Simulation summary

| compound | symmetry | system | method | remark | result | lab value |
|---|---|---|---|---|---|---|
| Al2AsSb | R3m | - | PBE+D3 | - | harmonic mean of the directional hole effective masses 0.177 m_0 | - |
| MoCoSi | #216 | - | optB88-vdW | without LO-TO splitting | highest Γ-point phonon frequency 315 cm-1 | - |
| Sc$_2$GaAlS$_5$O | #8 | - | DFT-PBEsol | without LO-TO splitting | highest Γ-point phonon frequency 571 cm-1 | - |
| Co$_3$PdGeSi$_3$ | #6 | - | MACE-MPA-0 (machine-learned potential) | - | atomic volume 12.8 A^3/atom | - |
| Al$_3$GaS$_6$ | #146 | - | DFT (LDA) | - | atomic volume 17.0 A^3/atom | - |
| ordered Sr₀.₅Ba₀.₅HfO₃ | P4/mmm | - | DFT-PBE | - | minimum optical phonon frequency ω$_{min}$ at the Γ point (imaginary modes negative) 40.79 cm-1 | - |
| Ag4S3 | R-3m | - | WC | doubtful: it includes the strain energy of another functional's geometry | E$_f$ -0.01 eV/atom | - |
| ZrSnSe$_4$ | - | 2D sheet, under an in-plane biaxial strain of +2.4% | DFT-PBEsol | - | average nearest-neighbor distance ⟨d$_{NN}$⟩ 2.697 Å; vertical distance between the top and bottom atoms 3.105 Å; min. Sn–1NN distance 2.707 Å; maximum first-shell Sn–neighbour separation r$_{max}$ 2.802 Å | - |
| Bi$_2$Te$_2$Se | - | 2D sheet | PBE+D3 | - | ionisation energy 5.47 eV | - |
| ScGaIn$_2$O$_6$ | #146 | - | DFT-PBEsol | - | computed lowest direct bandgap 2.521 eV | - |
| Sn2GeCdO4 | - | sheet, on the lattice of Sn2GeZnO4 | DFT-PBEsol | doubtful | electron affinity χ 3.13 eV | - |
| MoSSe | - | sheet | HSE03 | - | computed lowest direct bandgap 2.054 eV | - |
| niobium monophosphide (NbP) | #109 | -3% isotropic strain within the (110) plane | DFT-PBE | - | strain energy per atom 42.62 meV/atom; average in-plane stress (tensile positive) -14.89 GPa | - |
| Pb2HfSnO6 | P4mm | - | DFT-PBEsol | - | electron band mass 0.35 m_0 | - |
| omeiite (OsAs2) | Pnnm | +0.5% biaxial strain in the (010) plane | HSE06@PBE | - | computed lowest direct bandgap 1.531 eV | - |
| HfTaCSi | #160 | - | SevenNet-l3i5 (machine-learned potential) | - | elastic stiffness constant C$_{44}$ 99.48 GPa; VRH Poisson's ratio 0.302; longitudinal sound velocity v$_l$ (polycrystalline) 4.971 km s⁻¹; polycrystalline transverse sound velocity 2.647 km s⁻¹; Debye temperature from elastic constants 358.6 K | - |
| Pb$_2$FeNbO$_6$ | #123 | - | DFT-PBE | doubtful | atomic volume 13.1 A^3/atom | - |
| B4 magnesia | - | +3% shear, axes [11$\bar{2}$0] and [1$\bar{1}$00] | DFT-PBEsol | - | minimum optical phonon frequency ω$_{min}$ at the Γ point (imaginary modes negative) 187.7 cm-1; average ε$_∞$ 3.013; n$_{avg}$ (long-wavelength limit, mean over directions) 1.736 | unstrained MgO (NaCl type, Fm-3m): electronic permittivity = 3; unstrained MgO (periclase, Fm-3m): refractive index = 1.74 (visible light) |
| La$_4$Ti$_3$O$_{12}$ | #148 | - | TPSS | doubtful | electron band mass 1.93 m_0 | - |
| rock-salt YS | Fm-3m | - | DFT-PBE | - | bulk modulus 95 GPa | bulk modulus = 93 GPa |
| hexagonal close-packed lanthanum metal | - | +2% isotropic strain within the (0001) plane | DFT-PBE | doubtful | DOS within ~0.2 eV of E$_F$ 2.077 states/eV per atom; strain energy per atom 4.317 meV/atom | - |
| VMo$_3$N$_4$ | #164 | +1% isotropic strain within the (0001) plane | PET-OMat-S (machine-learned potential) | - | atomic volume 9.9 A^3/atom | - |
| diamond cubic Si | Fd-3m | - | B3LYP | - | computed lowest direct bandgap 3.933 eV | smallest direct gap = 3.35 eV (diamond structure, at Gamma point) |
| Sc$_2$AlN$_3$ | #71 | - | DFT-r2SCAN | - | electron band mass 0.34 m_0 | - |